1. K₄Pb₂BiSb₃ (potassium lead bismuth antimonide) (space group Cm): HSE energy of mixing from K2PbSb2 and K2PbBi2 in the Ibam structure 0.643 meV/atom